Computed values

[ωB97M-V/SMD//B3LYP-D4] aqueous Si-Cl bond hydrolysis in the halogen-etched Si model cluster Si(SiH3)3-Cl, 1 extra explicit H2O, pure water, direct path, no adduct (remark: this method missed its lab check): free energy of the pre-reaction complex with respect to the isolated reactants at 25 °C = 19.4 kJ/mol, Gibbs energy ΔG of the post-reactive complex relative to the reactants at infinite separation (25 °C) = 37.5 kJ/mol
[rev-vdW-DF2] the reaction Ta(CH3)3Cl2* → Ta(CH3)2Cl2* + CH3* on Si-terminated TaSi2(10-12) precovered with 3.9 N(CH3)2 per nm², 1.53 nm² cell (remark: this method missed its lab check on clean surfaces' barriers; the layer rearranges into a higher form than its reference, and a lower one may exist; getting through the layer probably has a higher barrier; it binds differently on the clean surface): difference in gas-referenced transition-state energy between the covered and clean surfaces (covered − clean) = 2.67 eV
[HSE06] monoclinic gallium oxide, Mo incorporated on the Ga sublattice (Mo_Ga), Ga site, CN = 6 (O), d_avg = 2.00 Å, M = 2 μB (q = +1), 3 μB (q = 0): (0/+1) defect level above the top of the valence band = 3.14 eV, (0/+1) defect level below the bottom of the conduction band = 1.07 eV
[harmonic transition-state theory on rev-vdW-DF2] loss of one H atom from adsorbed Ir(CH2CHCH2)3 to the Ir(211) surface, leaving Ir(CH2CHCH2)2(CH2CCH2)* and H*, at an oxygen precoverage of 7.7 atoms per nm², surface cell area 1.82 nm² (remark: this method missed its lab check on clean surfaces' barriers; may be too fast, as any rise to the separated fragments isn't counted): log₁₀ of the forward rate constant kf (s⁻¹) at 200 °C = 1.8, log₁₀ of the forward rate constant kf (s⁻¹) at 300 °C = 3.6, log₁₀ of the forward rate constant kf (s⁻¹) at 400 °C = 4.8, log10 of the reactive sticking coefficient at 300 °C, neglecting site blocking by the layer = 0.0
[rev-vdW-DF2] adsorbed SiH4 reacting with adsorbed I to give adsorbed SiH3 plus adsorbed HI on the Si-terminated (110) surface of Mo3Si precovered with 5.9 I per nm², surface cell area 1.35 nm² (remark: this method missed its lab check on clean surfaces' barriers; an adsorbed state may be short-lived): reverse activation barrier from the separately adsorbed products = 0.66 eV
[ωB97M-V/SMD//B3LYP-D4] second intermediate in the aqueous cleavage of the Si-O bond of SiF3-OSiH3 (a cluster model of SiO2) by F⁻, 4 further explicit waters, etchant at 1 mol/L, associative path; at this point: adduct: WBI of the Si–O bond to the leaving group = 0.55, intrinsic atomic orbital partial charge on the central silicon atom = 1.97 e, partial charge on the leaving oxygen from intrinsic atomic orbital analysis = -1.01 e
[r2SCAN] zinc-blende gallium phosphide in F-43m, Si incorporated on the P sublattice (Si_P), charge -1, atom: P with 4 Ga at 2.34 to 2.37 Å, 3.9 Å from the defect: QTAIM atomic charge of P in the ground state = -0.80 e, shift in the QTAIM atomic charge of P from its value in the defect-free crystal = 0.00 e
[r2SCAN with a full core hole] amorphous ternary oxide containing gallium and zinc in a mole ratio of 2 to 1, O atom (neighbours Ga at 1.87 Å (which has 4 O), Ga at 1.90 Å (4 O), Ga at 1.91 Å (4 O); 2.51 Å from the defect) at an O vacancy (charge 0; the missing O was bonded to 2 Ga and 1 Zn; nearest metals Ga at 1.6 Å, Zn at 1.8 Å, Ga at 2.3 Å, Ga at 2.5 Å and Zn at 3.4 Å) (remark: such values missed their lab check; a learned potential made the glass): O K-edge XAS onset shift vs. the same atom in the defect-free structure = 0.27 eV, centre-of-gravity shift of the O K-edge absorption spectrum with respect to the same atom in the defect-free cell = -0.31 eV
[DD-r2SCAN] alpha-alumina, F–H defect pair (F_O–H_i), net magnetization 0 μB (q = +2), 1 μB (q = +1), metastable geometry for q = +2 (remark: one charge is never the lowest (negative U); the pair isn't bound at some charges; such values missed their lab check): Franck-Condon photoionization energy for electron release from charge +1 = 8.31 eV, vertical transition energy for radiative hole capture, initial charge state +1 = 1.84 eV
[rev-vdW-DF2] H2 adsorbed on the silicon-terminated (112) face of tetragonal WSi2 already covered with 7.2 fluorine atoms per square nanometer, surface cell area 1.24 nm² (remark: the surface itself rearranges; may include a further rebuilding of the surface): adsorbate H–H bond length = 0.75 Å
[harmonic transition-state theory on optB88-vdW//rev-vdW-DF2] reaction Ru(cymene)(chd)* → Ru(cyclo[C(CH(CH3)2)CHCHC(CH2)CHCH])(chd)* + H* on Ru(0001) precovered with 5.0 O per nm², 1.59 nm² cell, chd: 1,3-cyclohexadiene, cymene: p-cymene (remark: the same calculation in rev-vdW-DF2 missed its lab check on clean surfaces' barriers; any barrier to entering the layer is left out; may be too fast, as any rise to the separated fragments isn't counted): log10 of the reactive sticking coefficient at 300 °C, neglecting site blocking by the layer = 0.0
[HSE06 on r2SCAN geometries] amorphous ternary oxide containing indium and zinc in a mole ratio of 5 to 1, O atom (bonded to 4 In; 3.22 Å from the defect) at an O vacancy (charge +2; the missing O was bonded to 3 In; nearest metals In at 2.3 Å, In at 2.5 Å, In at 3.2 Å, In at 3.6 Å and In at 3.7 Å) (remark: such values missed their lab check; a learned potential made the glass; includes a lasting rearrangement of the glass): ¹⁷O quadrupole coupling C_Q (eQV_zz/h) = 2.09 MHz
[CCSD(T)//ωB97X-D3(BJ)] gas-phase dissociative electron attachment e⁻ + Te(NH2)(NEt2) → Te(NEt2)⁻ + NH2 (remark: not checked against measurements): thermochemical onset at 0 K = 0.49 eV
[optB88-vdW//rev-vdW-DF2] Co–CH3N(CH3)CH2CHN(CH3)CH3 bond cleavage in Co(CH3N(CH3)CH2CHN(CH3)CH3)Cl2*, yielding CoCl2* and CH3N(CH3)CH2CHN(CH3)CH3*, on Co(0001) (remark: the same calculation in rev-vdW-DF2 missed its lab check): activation barrier relative to the adsorbed reactant = 0.10 eV
[r2SCAN+rVV10] shorted parallel-plate capacitor made of (0001)-oriented WZ ZnO and (111)-oriented, carbon-terminated TiC electrodes, d = 8 cation planes, B1-phase TiC strained to be commensurate with the film, one domain, abrupt junctions, P pointing toward higher plane numbers (remark: not checked against measurements; the electrode is strained by up to 5.7%; an electrode reconstructed): average Bader charge of the cations in cation plane 7 = 1.27 e, average Bader charge of the cations in cation plane 8 = 1.21 e
[RPBE//rev-vdW-DF2] reaction Rh(acac)(cod)* → Rh(CH3C(O)CHC(CH2)O)(cod)* + H* on Rh(211) precovered with 4.5 Si per nm², 1.78 nm² cell, acac: acetylacetonate, cod: 1,5-cyclooctadiene: activation barrier relative to the adsorbed reactant = 0.76 eV, transition-state energy referenced to the vapour-phase reactant = 0.56 eV
[r2SCAN] a Ge vacancy near the interface of pseudomorphic Si on Si0.75Ge0.25(001), 7.5 Å into the Si0.75Ge0.25 from interface 1, at a site bonded to 2 Ge + 2 Si (remark: one site in one model; one charge is only metastable; includes a wider rearrangement of the stack; the same calculation in HSE06 missed its lab check): ε(+2/+1) − E_VBM, Si0.75Ge0.25 = -0.19 eV, ε(+1/0) − E_VBM, Si0.75Ge0.25 = -0.03 eV
[HISS] an O dangling bond (backed by one Si) with Cl in place of the O near the interface of SiO2 on Si(001) (model 2), 3.8 Å into the amorphous SiO2 from interface 2 (remark: one site in one model; its depth differs with its charge; not checked against measurements): passivation ΔE referenced to molecular Cl2 and O2, midgap Fermi level of Si, negative if exothermic = -0.21 eV
[r2SCAN + Kubo-Greenwood on PBEsol geometries] WC (tungsten carbide) in P-6m2, ruthenium atoms randomly occupying tungsten lattice sites, c = 2.9/100 per lattice site, or 6% relative to W sites only, static ions, directional average (remark: over 15% unsure, as the sampled cells differ; the extrapolation to zero broadening is over 20% unsure; the cells have too few levels near the Fermi level for a sure extrapolation): residual (zero-temperature) resistivity = 118 uOhm cm, ρ_res/c (c = defect concentration) = 40 μΩ cm per % of sites
[PBE0-D3(BJ) on r2SCAN+rVV10 geometries] La2Si2O7 in non-crystalline form, one Ar atom, at one cell's bottleneck, in a ring of 4 La, 1 Si and 5 O atoms, centred 1.68 Å from the nearest atom of the undisturbed glass, closest contact Ar to O 2.60 Å (remark: not checked against measurements; a learned potential made the glass; bonds of the glass change; one of the path's saddles is unconfirmed, so the barrier may be too low): permeation barrier (highest point on the lowest-barrier path through the glass, relative to the free gas) = 2.18 eV, migration barrier from the lowest-energy site to the highest saddle point on the most favorable path through the glass = 1.70 eV
[r2SCAN] wurtzite aluminum nitride in P63mc, Zr–H defect pair (Zr_Al–H_i), charge 0, Cs symmetry, local vibrational mode: the 3rd highest of 3: KE(defect H)/KE(mode) = 0.94, normalized kinetic energy distribution (KED) weight in the mode for a neighboring N atom 2.25 Å away from the defect's H = 0.02, angle between the c axis and the displacement of the defect H atom = 14 °
[rev-vdW-DF2] reaction Cu(hfac)2* → Cu(hfac)* + hfac* on Al-terminated θ-CuAl2(001) precovered with 10.9 H per nm², 1.83 nm² cell, hfac: hexafluoroacetylacetonate (remark: this method missed its lab check on clean surfaces' barriers; the surface itself rearranges; the layer rearranges into a higher form than its reference, and a lower one may exist; it may split as it lands; the saddle has no imaginary mode on a rigid slab): activation barrier relative to the adsorbed reactant = 0.05 eV
[transition-state theory on RPBE//r2SCAN+rVV10] Ge(001)-2x1:H, reaction Si3H8(g) + H* → SiH3* + Si2H6(g) (exchange with a surface group; the two bonds swap partners) at a surface Sn atom next to Ge, 2.56 nm² surface cell (remark: not checked against measurements): log10 of the reaction rate per free site in s⁻¹ from the gas at 1 Torr and 300 °C = -19.4, log10 of the reaction rate per free site in s⁻¹ from the gas at 1 Torr and 400 °C = -16.3, log10 of the reaction rate per free site in s⁻¹ from the gas at 1 Torr and 500 °C = -14.0
[LDA] monoclinic (P21/c) HfO2 with Y on 6.25% of the cation sites and Nb on 6.25% of the cation sites, clamped to the polar phase's (001) plane at +2% biaxial strain, in its own lowest orientation, one quasi-random Hf28Y2Nb2O64 cell (remark: not checked against measurements): energy relative to the polar o-phase (Pca2_1) film = -74.0 meV per formula unit
[HSE06] H at an interstitial site in amorphous In-W oxide (In:W = 14:1 at. ratio) (remark: a learned potential made the glass; not checked against measurements; the RPA puts such levels lower in energy; single trapped electrons weren't searched, and may be lower in hybrids; some of its traps are shallow in r2SCAN, and may ionise in a larger cell): transition energy E(+1/-1), standard deviation over sites = 0.17 eV, SD of the (+1/-1) CTL over sites, with any downhill hop taken in both charge states = 0.15 eV
[r2SCAN ΔSCF on HSE06 geometries] SiO2 on Si0.75Ge0.25(001) strained to Si, Si atom (bonded to 3 Si at 2.32 to 2.37 Å and 1 Ge at 2.41 Å; 3.9 Å from the defect's centre; 6.3 Å into the Si0.75Ge0.25 from the interface) at a Ge vacancy (charge -2; 6.3 Å into the Si0.75Ge0.25 from the interface) in a stack (remark: atoms' shifts narrowly missed their lab check; one small model of the interface; the alloy is an ordered stand-in; the frozen core made Si's shifts 12% too large in test molecules): Si 2p CLS vs. the mean BE in the defect-free Si0.75Ge0.25 interior = -0.83 eV
[r2SCAN+rVV10] low-cristobalite SiO2(101) (single-silanol coverage: 4.9 nm⁻²), band of the bend of OH bonded to Si (mixed with the Si-O stretch of OH bonded to Si; one mode per cell) at the reacting site after the step O-MoCl3(OH)* + H2O → O-MoCl2(OH)2* + HCl (earlier: MoCl5 binds at O-H and loses Cl as HCl, then H2O replaces the grafted group's Cl with OH, releasing HCl), cell area 1.6 nm² (remark: the product may have lower forms): portion of the band attributable to the stated motion = 62 %
[PBEsol ΔSCF on HSE06 geometries] Al2O3 (amorphous) on In2O3(001) (bixbyite), O atom (bonded to 1 Al at 1.74 Å and 2 In at 2.08 to 2.20 Å; 3.1 Å from the defect's centre; 0.1 Å into the bixbyite In2O3 from the interface) at an O vacancy with added F (charge +1; 1.4 Å into the amorphous Al2O3 from the interface) in a stack (remark: atoms' shifts narrowly missed their lab check; one small model of the interface): O 1s core-level shift relative to the same atom in the defect-free structure = 0.67 eV, O 1s core-level shift in the initial-state approximation, with respect to the same atom in the absence of the defect = 0.63 eV, final-state (screening) contribution to the O 1s binding energy shift relative to the same atom in the defect-free structure = 0.04 eV
[r2SCAN ΔSCF on r2SCAN+rVV10 geometries] pristine monoclinic HfO2(001), C atom (bonded to 3 H and Si, and to Hf of the surface) of intact adsorbed SiMe3(NHSiMe3), at a coverage of 0.95/nm² (remark: its lab check passed, but had no case like this; the surface is metastable, as it has a lower form; at best metastable, as a reacted form is lower; a bond of the surface opens): EB(C 1s) (adsorbate-free surface E_vac = 0, calibrated to one experimental line) = 290.54 eV
[r2SCAN+rVV10] OH adsorbed on hydroxylated MgO(111), with 13.1 bridging OH per nm², non-dissociative adsorption, θ = 1.09 nm⁻² (remark: the gap nearly closes, so it's sensitive to the cell and method): shortest H-bond distance r(H···O), surface-donated = 1.80 Å, largest Δr(O–H) upon adsorption = -0.011 Å
[LDA] bilayer of HfSSe (S-Hf-Se from the bottom) on GaSe sliding from AbbA BcA to AbbA CaB stacking, stacking sequence read from the bottom up, capital letters denote anions, lattice-matched by strain (remark: not checked against measurements): unit-cell parameter = 3.663 Å, change in the electrostatic potential step (top vacuum minus bottom vacuum) = 63.4 mV, 2D ferroelectric polarization (half the magnitude of the out-of-plane dipole change per area on switching) = 0.281 pC/m, sliding barrier out of AbbA BcA stacking = 23.82 meV per unit cell, sliding barrier per area (out of AbbA BcA stacking) = 2.050 meV/Å², interlayer slip barrier from AbbA CaB stacking = 3.58 meV per unit cell
[HSE06-D3(BJ)//r2SCAN+rVV10] otherwise bare GaAs(110), reaction C(CH3)3* → H* + CH2C(CH3)2(g) (β-hydride elimination; the group's β H atom goes to the Ga atom that bore the alkyl) at two bonded surface atoms (Ga-C(CH3)3 and bare As), 1.35 nm² surface cell (remark: not checked against measurements; a higher saddle may lie on the way; a lower path may exist; the saddle covers only a later part of the step; the surface rearranged as it relaxed): activation barrier = 1.43 eV